According to r²SCAN+rVV10, Co_2 supported on α-cristobalite SiO<sub>2</sub>(101) with Si-CH<sub>3</sub> groups at a coverage of 4.9 nm⁻² (remark: this method missed its lab check; reactions weren't searched for, so a lower one may exist) has an energy of a form that breaks surface bonds, relative to the lowest intact form of -1.30 eV.